- interstitial H near the interface of SiO2 on Si0.75Ge0.25(001) strained to Si, 5.4 Å into the amorphous SiO2 from interface 1, bonded to 1 O at charge +1, bonded to 1 Si at charge -1: r2SCAN (remark: one site in one model; shallow levels aren't counted; its depth differs with its charge) preferred charge state in the p-type limit (Fermi level at the Si$_{0.75}$Ge$_{0.25}$ VBM) 1 e, stable charge state at the CBM of Si$_{0.75}$Ge$_{0.25}$ -1 e
- Ge vacancy near the interface of pseudomorphic Si$_{0.75}$Ge$_{0.25}$ on Si(001), 4.9 Å into the Si0.75Ge0.25 from interface 1, at a site bonded to 1 Ge + 3 Si: HSE06 (remark: one site in one model; shallow levels aren't counted) preferred charge state in the p-type limit (Fermi level at the Si$_{0.75}$Ge$_{0.25}$ VBM) 0.00 e, stable charge state at the CBM of Si$_{0.75}$Ge$_{0.25}$ -2 e
- interstitial hydrogen near the interface of a HfO$_2$/SiO$_2$ stack on Si$_{0.75}$Ge$_{0.25}$(001) strained to the Si lattice, 0.4 Å into the Si0.75Ge0.25 from interface 4, the lower (001) face of Si0.75Ge0.25 against SiO2, bonded to 2 Si at charge +1, bonded to 1 Si at charge -1: r2SCAN (remark: one site in one model; shallow levels aren't counted) preferred charge state in the p-type limit (Fermi level at the Si$_{0.75}$Ge$_{0.25}$ VBM) 1 e, stable charge state at the CBM of Si$_{0.75}$Ge$_{0.25}$ -1 e